clean (111) surface of copper, reaction Hf(NMe2)4 → C8H23HfN4* + H* (by C-H scission; Hf(NMe2)4 = tetrakis(dimethylamido)hafnium) at a full inhibitor layer of pyridine (bound by pyridine → C5H4N* + ½ H2; 4.7 per nm²), less one molecule per cell,, 10 Pa gas pressure, 1.48 nm² cell by transition-state theory on r2SCAN+rVV10 (remark: not checked against measurements; a product has no bond to the surface, and might desorb; from a constrained structure, not a true saddle; with estimated vibrations) → log10 of the reverse rate constant in s⁻¹ at 250 °C 11.0
clean (110) surface of molybdenum, reaction [C4H10N]* + MoCl5 → Cl* + [C4H10N]MoCl4 at a full inhibitor layer of butylamine (bound by BuNH2 → C4H10N* + ½ H2; 5.9 per nm²), 10 Pa gas pressure, 1.54 nm² cell by transition-state theory on r2SCAN+rVV10 (remark: not checked against measurements; each molecule is taken to wait as the bound ion; from a constrained structure, not a true saddle; the top may be a constrained point on the way into the layer; with estimated vibrations) → log10 of the reverse rate constant in s⁻¹ at 400 °C 0.3, log10 of the reaction probability at 400 °C -7.2
clean (0001) surface of ruthenium, reaction Ru(EtCp)(dmpd) → C14H19Ru* + H* (by C-H scission; Ru(EtCp)(dmpd) = (2,4-dimethylpentadienyl)(ethylcyclopentadienyl)ruthenium), 10 Pa gas pressure, 1.01 nm² cell by transition-state theory on rev-vdW-DF2//r2SCAN+rVV10 (remark: this method missed its lab check on sticking probabilities; a lower path may exist) → log10 of the reverse rate constant in s⁻¹ at 250 °C 5.4, log10 of the reaction probability at 250 °C 0.0
clean (110) surface of tungsten, reaction Si(OH)(OtBu)3 → C12H27O4Si* + H* (by C-H scission; Si(OH)(OtBu)3 = tris(tert-butoxy)(hydroxy)silane), 10 Pa gas pressure, 1.13 nm² cell by transition-state theory on rev-vdW-DF2//r2SCAN+rVV10 (remark: this method missed its lab check on sticking probabilities; crowded by its periodic images; with estimated vibrations) → log10 of the reverse rate constant in s⁻¹ at 250 °C 3.1, log10 of the reaction probability at 250 °C 0.0
clean TiN(100), reaction [C4H10N]* + Ru(tmm)(CO)3 → [C4H10N]Ru(tmm)(CO)2* + CO (Ru(tmm)(CO)3 = tricarbonyl(trimethylenemethane)ruthenium) at a full inhibitor layer of butylamine (bound by BuNH2 → C4H10N* + ½ H2; 5.6 per nm²), less one molecule per cell,, 10 Pa gas pressure, 1.78 nm² cell by transition-state theory on r2SCAN+rVV10 (remark: not checked against measurements; a higher saddle may lie on the way; a spectator ligand has slipped on or left its metal; an unconfirmed saddle; with estimated vibrations) → log10 of the reverse rate constant in s⁻¹ at 250 °C 9.7, log10 of the reaction probability at 250 °C -22.5
a-HfO$_{2}$ with a surface OH coverage of 6.7 per nm², reaction O-H* + RuO4 → O-RuO3(OH)*, 10 Pa gas pressure, 1.19 nm² cell by transition-state theory on rev-vdW-DF2//r2SCAN+rVV10 (remark: this method missed its lab check on sticking probabilities; one patch of a glass that a learned potential made) → log10 of the reverse rate constant in s⁻¹ at 250 °C 9.9
non-crystalline Si$_{3}$N$_{4}$ with 4.3 surface NH$_{2}$ and 4.3 surface NH per square nanometer, reaction N-H* + TaCl5 → N-TaCl4* + HCl, 10 Pa gas pressure, 1.16 nm² cell by transition-state theory on rev-vdW-DF2//r2SCAN+rVV10 (remark: this method missed its lab check on sticking probabilities; its edge-sharing tetrahedra may be unusually reactive; one patch of a glass that a learned potential made; the adsorbed by-product has given its proton to another atom; the slab has a lower form) → log10 of the reverse rate constant in s⁻¹ at 250 °C 8.2